{"compound": "Ag₃TaSSe₃", "space_group": "#160", "method": "PET-MAD-S 1.6+D3(BJ) (machine-learned potential)", "volume [Å³/atom]": 28.7}
{"compound": "ordered Sn₀.₅Ge₂.₅N₄", "space_group": "#216", "system": "biaxially strained by -0.8% in the (001) plane", "method": "LDA", "volume [Å³/atom]": 10.1}
{"compound": "ordered Sr₀.₅Ca₀.₅O", "space_group": "#62", "method": "rigid-ion Morse (force field)", "volume [Å³/atom]": 15.9}
{"compound": "La₂CuAgPt₄Zn₄", "space_group": "#10", "method": "r2SCAN+SOC", "volume [Å³/atom]": 17.9}
{"compound": "KHBr₂", "space_group": "#140", "method": "LDA", "volume [Å³/atom]": 24.5}
{"compound": "Mg₂ScZrAu₂Cu₂", "space_group": "#115", "method": "r2SCAN", "volume [Å³/atom]": 17.4}
{"compound": "PbAgBi", "space_group": "#186", "method": "PBEsol", "volume [Å³/atom]": 27.2}
{"compound": "Al3GaP2AsSb", "space_group": "Pmm2", "method": "r2SCAN", "volume [Å³/atom]": 23.1}
{"compound": "Sc₅YN₆", "space_group": "#10", "method": "PET-OMAD-S (machine-learned potential)", "volume [Å³/atom]": 11.7}
{"compound": "MoAg", "space_group": "P21/m", "method": "r2SCAN", "volume [Å³/atom]": 16.5}
{"compound": "TaNi5Al4", "space_group": "P4/mmm", "method": "AM05", "volume [Å³/atom]": 12.1}
{"compound": "Hf4AsN2S", "space_group": "P-6m2", "method": "r2SCAN", "volume [Å³/atom]": 14.8}
{"compound": "Sn₂SSe₂Te", "space_group": "#156", "method": "rev-vdW-DF2", "volume [Å³/atom]": 26.8}
{"compound": "BiGaO₃", "space_group": "#26", "method": "r2SCAN", "volume [Å³/atom]": 12.9}
{"compound": "Ti₃SSe₃Te₂", "space_group": "#156", "method": "BEEF-vdW", "volume [Å³/atom]": 25.1}
{"compound": "YTaAl₄", "space_group": "#216", "method": "BEEF-vdW", "volume [Å³/atom]": 17.8}